Calculated properties

Si-O bond-breaking step for hydrogen silsesquioxane (cluster model SiH(OH)2-OSiH3) reacting with H3PO4 in water, explicit solvation by 3 further H2O, 1 mol dm⁻³ etchant, associative mechanism as an alternative to the lowest route found by ωB97M-V/SMD//B3LYP-D4 (remark: this method missed its lab check) => effective activation Gibbs energy at 25 °C (maximum rise above the lowest preceding minimum, reactants included) 74.9 kJ mol⁻¹